Calculated properties

At the GGA-PBEsol level, Al2BAs3 (space group Imm2) (under +2.25% shear between [001] and [100]) (remark: doubtful) shows a total (electronic + ionic) dielectric constant of 12.2.
At the GGA-PBEsol level, K2TaNbO6 (potassium tantalum niobium oxide) (space group Cm) shows a total (electronic + ionic) dielectric constant of 103.6. Measurements on KTa0.50Nb0.50O3 (alloy) find a static permittivity of 290 (at 12.5 GHz, 350 nm film on R-plane sapphire, resonant cavity).